Simulation summary

DFT (PBEsol) run on orthorhombic CoCuSi2 (Pmc21) finished: average volume per atom = 12.2 Å³/atom